DFT-PBEsol gives Co2Cu (space group P-3m1) (+1% biaxial strain in the (0001) plane) (remark: doubtful) a strain energy Es of 2.728 meV per atom.